DFT results

We ran r²SCAN on the V₂CrCo(110) surface [P4/mmm] (8.1-Å-thick slab) (remark: doubtful) and found that its calculated band gap is 0.00 eV. We ran r²SCAN+D3(BJ) on SbAsP6 [Pm] and found that its calculated band gap is 0.00 eV. When the Ti₂Co₂NiSi₄(112̄0) surface [P3̄m1] (3.8-Å-thick slab) is calculated with HSE, the calculated band gap is 0.00 eV. When ScHfRhCo [F-43m] is calculated with HSE, the calculated band gap is 0.00 eV. We ran r²SCAN+rVV10 on the (101) surface of Hf5Ru4Co [P4/mmm] (9.4 Å film) and found that its calculated band gap is 0.00 eV. We ran HSE on the Rh₆Zn₅B(001) surface [Immm] (18.4-Å-thick slab) and found that its calculated band gap is 0.00 eV. We ran HSE on the InSbTe₄(010) surface [C2/m] (4.3-Å-thick slab) and found that its calculated band gap is 0.62 eV. When the LaZnSi(110) surface [I4₁md] (7.5-Å-thick slab) is calculated with HISS, the calculated band gap is 0.00 eV. We ran BLYP on La₂AsTe [P4/mmm] and found that its calculated band gap is 0.00 eV. We ran vdW-DF2 on the Mg₂Ga(101̄0) surface [P6̄2m] (4.7-Å-thick slab) and found that its calculated band gap is 0.00 eV. When La8Sb5S3 [R-3m] is calculated with HSE, the calculated band gap is 0.00 eV. We ran HSE on the IrAlF₆(101̄0) surface [R3̄] (4.3-Å-thick slab) and found that its calculated band gap is 2.94 eV. When NbRu₂RhAl₂ [P4mm] is calculated with GAM, the calculated band gap is 0.00 eV. We ran HISS on the Nb₂FePd(110) surface [P4/mmm] (4.0-Å-thick slab) and found that its calculated band gap is 0.00 eV. We ran HSE on PtNi₂ [I4₁/amd] and found that its calculated band gap is 0.00 eV. When ZrNiAuAl [P-3m1] is calculated with WC, the calculated band gap is 0.00 eV.